Simulation summary

Mn₂TaAs₂F₃ [No. 8] was studied in r2SCAN+rVV10, where its ρ_calc equals 6.35 g/cm³, its E_compound − E_competing phases equals 273 meV/atom and its cohesive energy of the solid equals 4.61 eV per atom. EuTcO₃ [No. 140] was studied in DFT (r2SCAN), where its ρ_calc equals 8.06 g/cm³, its E_compound − E_competing phases equals 23 meV/atom, its cohesive energy of the solid equals 5.81 eV per atom and its electronic density of states at the Fermi level N(EF) equals 0.33 per eV per atom. Within r2SCAN+U, Fe₃VO₇ [No. 160] is found to have a ρ_calc of 4.03 g/cm³. Within r2SCAN+U+rVV10, Cs₂LiCrCl₆ [No. 164] is found to have a ρ_calc of 3.41 g/cm³ and an E_compound − E_competing phases of -29 meV/atom.